Computed values

Formula & Case & Functional & Remark & Result \\
\hline
silicon & interstitial Ti, charge +1, spin 3/2, about Td symmetry, nucleus: Si with 4 Si at 2.35 to 2.42 Å and 1 Ti at 2.77 Å, 2.77 Å from the atom with the most spin, mean of 6 alike & HSE06 & the isotropic part lacks core polarization & A$_{iso}$(²⁹Si) 0.62 MHz; ²⁹Si anisotropic hyperfine parameter b (with A∥ = a + 2b) -3.37 MHz \\
gaseous Zn(C2H5)F & 10 Pa in 100 Pa of N2 & unimolecular rate theory on r2SCAN-D4//PBE0-D3(BJ) & the same calculation in ωB97M-V missed its lab check on main-group rates & log10(k$_{tot}$/s⁻¹) for one-step unimolecular decomposition at 100 °C -17.8; log10(k$_{tot}$/s⁻¹) for one-step unimolecular decomposition at 200 °C -11.3; log10(k$_{tot}$/s⁻¹) for one-step unimolecular decomposition at 300 °C -6.8; log10(k$_{tot}$/s⁻¹) for one-step unimolecular decomposition at 400 °C -3.7; temperature giving a total first-order rate constant of 0.01 s⁻¹ for one-step unimolecular decomposition 470 °C \\
In$_2$O$_3$ in the amorphous state & In atom (bonded to 6 O; to 5 O without the defect; 3.45 Å from the defect) at an O vacancy holding one H (charge -1; as H on metal; the missing O was bonded to 3 In; nearest metals In at 1.8 Å, In at 1.9 Å, In at 2.2 Å, In at 3.5 Å and In at 3.5 Å) & HSE06 on r2SCAN geometries & such values missed their lab check, which had only other elements; a learned potential made the glass; it may ionize in a larger cell; metals trap two of the electrons, and in HSE06 such forms are almost never as stable as charge +1 & ¹¹⁵In nuclear quadrupole coupling constant (C_Q) -241 MHz \\
benzene adsorbed on bare NiAl(110) & molecularly adsorbed at 1.08 per nm² & rev-vdW-DF2 & the same calculation in r2SCAN+rVV10 missed its lab check & energy of adsorption, negative when adsorption is favorable -0.47 eV \\
a-ZrO$_2$ on a-Al$_2$O$_3$ & O atom (bonded to 3 Al at 1.77 to 1.85 Å; 2.4 Å from the defect's centre; 3.7 Å into the amorphous Al2O3 from the interface) at an O vacancy (charge 0; 3.1 Å into the amorphous Al2O3 from the interface) in a stack & PBEsol ΔSCF on HSE06 geometries & atoms' shifts narrowly missed their lab check; one small model of the interface; includes a wider rearrangement of the stack & ΔE$_B$(O 1s) relative to the same atom in the defect-free system 0.03 eV; ΔE$_B$^initial(O 1s) vs. the same atom without the defect 0.22 eV; contribution of final-state screening to the oxygen 1s XPS shift compared with the same atom without the defect -0.19 eV \\
In-Ga-Zn oxide (amorphous, 4:2:3 metal atomic ratio) & O atom (bonded to 2 In and 1 Zn; 2.90 Å from the defect) at an O vacancy holding two H (charge +2; as one H on metal and a hydroxyl; the missing O was bonded to 1 In, 1 Ga and 2 Zn; nearest metals Ga at 1.8 Å, Zn at 2.1 Å, In at 2.5 Å, Zn at 2.9 Å and Zn at 3.5 Å) & HSE06 on r2SCAN geometries & such values missed their lab check; a learned potential made the glass & ¹⁷O quadrupolar coupling constant C_Q 4.58 MHz \\
In-Ga-Zn oxide (amorphous, 2:2:1 metal atomic ratio) & Ga atom (bonded to 4 O; 3.68 Å from the defect) at interstitial H (charge -1; as H on metal; nearest metals In at 1.9 Å, In at 2.0 Å, In at 2.8 Å, In at 3.1 Å and In at 3.4 Å) & HSE06 on r2SCAN geometries & such values missed their lab check; a learned potential made the glass; usually not the lowest form at this charge & ⁷¹Ga quadrupolar coupling constant C_Q 16.1 MHz \\
atomic S on bare alpha-Al$_2$O$_3$(0001) & adsorbate loading of 0.73 per nm² & r2SCAN+rVV10 & - & surface deformation energy 0.89 eV; interaction energy (E$_{int}$) of the distorted fragments, adsorbate and surface -2.81 eV; change in nonlocal dispersion energy on adsorption -0.16 eV; ZPE change on adsorption 0.05 eV; highest harmonic vibrational frequency of the adsorbate 738 1/cm \\
β-silicon nitride & P–vacancy defect pair (P$_\text{Si}$–v$_\text{N}$), defect charge 0, N site with CN = 3, host d(N–Si) = 1.73–1.74 Å & r²SCAN & such values missed their lab check & initial-state N 1s core-level binding energy shift relative to pristine bulk for an atom 2.2 Å from the defect center (3rd highest value among 3 inequivalent site types at that distance) 0.37 eV; N 1s BE shift vs. defect-free bulk in the initial-state approximation (single atom 2.2 Å from the defect centre, 2nd highest in value of 3 environments at this distance) 0.47 eV; initial-state ΔE$_B$(N 1s), defective minus perfect crystal, for a single atom 2.2 Å from the defect centre (highest signed value of 3 site types there) 0.57 eV; initial-state ΔBE(N 1s) vs. defect-free crystal (single atom at r = 2.7 Å from defect center) 0.30 eV; average change in nitrogen 1s binding energy from its perfect-crystal value for 2 atoms 2.9 Å from the defect center (initial-state approximation) 0.20 eV; initial-state ΔBE(N 1s) vs. defect-free crystal (single atom at r = 3.2 Å from defect center) 0.05 eV \\
rutile-based superlattice of TiO$_2$ and ZrO$_2$ layered parallel to the (001) plane & 3 and 3 cation planes in turn, stress-free, space group Amm2, the ideal rutile cell's axes a ≤ b, single domain at 0 K and fixed strain & r2SCAN+rVV10 with PBEsol's Born charges and ε∞ & this method missed its lab check; the cell is polar, so this may be a frozen ferroelectric's response; undoped rutile TiO2 comes out much too soft & average total (electronic + ionic) dielectric constant 226; cross-plane static dielectric constant κ 78.5; static dielectric tensor component ε$_{aa}$ 299; static dielectric tensor component ε$_{bb}$ 299; static relative permittivity along the c axis 78.5 \\
gaseous PbMe2 & name: dimethyllead & ωB97X-D3(BJ) & - & Pb Hirshfeld charge 0.40 e; q$_{Hirshfeld}$ per Me ligand -0.20 e \\
Cr on W's site in free-standing monolayer 2H-WSe2 & - & r2SCAN+rVV10 & not checked against measurements & formation energy in the neutral charge state with bulk bcc Cr and bcc W as references 0.60 eV \\